Simulation summary

RbBiF6 (rubidium hexafluorobismuthate) [R-3], (11-20)-oriented surface, 11.7 Å thin film; DFT-HSE06 (remark: doubtful: it includes the strain energy of another functional's geometry); specific surface energy 0.06 J/m²
As2BeK2Rb2 [R-3m], (11-20)-oriented surface, 8.5 Å thin film; DFT-HSE06; specific surface energy 0.31 J/m²